Calculated properties

an O dangling bond (backed by one Si) near the interface of SiO2 on Si(001), 4.0 Å into the amorphous SiO2 from interface 1
functional: hybrid DFT (HSE06)
remark: one site in one model; shallow levels aren't counted; a metastable neutral radical may be missing
single stable charge state over the full range of E$_F$ in the Si gap: -1 e